First-principles data

1. cubic Y4MgCo intermetallic (space group F-43m, No. 216): DFT (r2SCAN) volume per atom 26.5 Å³/atom
2. Ba2Mn2OSe2F2 (space group I4/mmm): DFT (r2SCAN) elastic stiffness constant C11 118 GPa, elastic stiffness constant C12 61.6 GPa, elastic stiffness constant C13 44.6 GPa, elastic stiffness constant C33 73.6 GPa, elastic stiffness constant C44 37.7 GPa, elastic stiffness constant C66 45.1 GPa
3. perovskite SmMnO3: r2SCAN+U non-4f contribution to the total magnetic moment 4 μB per formula unit, magnetisation excluding the 4f contribution 0.79 T
4. BiCuO(AsO4) (space group P-1): DFT (r2SCAN) elastic stiffness constant C45 3.2 GPa, elastic stiffness constant C46 5.9 GPa, elastic stiffness constant C56 8.6 GPa
5. tetragonal Fe2Pt9Au intermetallic (space group P4/mmm, No. 123): DFT (r2SCAN) intraband plasma frequency 5.12 eV, r.m.s. Fermi speed 4.61 ×10⁵ m/s, resistivity–mean free path product (ρλ) 10.1 ×10⁻¹⁶ Ω m², minimum plasma frequency 4.47 eV, largest principal plasma frequency 5.42 eV, electrical resistivity times electron mean free path (ρ·λ) for transport along the best axis 8.97 ×10⁻¹⁶ Ω m²
6. monoclinic Ca2PtGa2 intermetallic (space group C2/m, No. 12): DFT (r2SCAN) elastic stiffness constant C11 69.1 GPa, elastic stiffness constant C12 44.9 GPa, elastic stiffness constant C13 35.2 GPa, elastic stiffness constant C22 94.8 GPa, elastic stiffness constant C23 51.9 GPa, elastic stiffness constant C33 86.5 GPa
7. Rh5Be6Zn (space group Immm): DFT (r2SCAN) average interband dielectric loss factor ε″ over the 800–2500 nm band 30
8. Fe2Pd6Ag (space group C2/m): DFT (r2SCAN) elastic stiffness constant C46 0.6 GPa
9. tetragonal francium molybdenum fluoride FrMoF4 (space group P4/mbm, No. 127): r2SCAN+U theoretical minimum vertical gap between the valence and conduction bands 3.91 eV, theoretical band gap including spin-orbit coupling 3.85 eV
10. monoclinic Ba4Ir3Ag intermetallic (space group Pm, No. 6): DFT (r2SCAN) elastic stiffness constant C46 0.6 GPa
11. Zr2Mo3Co (space group R-3m): DFT (r2SCAN) volume per atom 17.2 Å³/atom
12. orthorhombic Co5RhGa6 intermetallic (space group Cmmm, No. 65): DFT (r2SCAN) theoretical energy gap 0.00 eV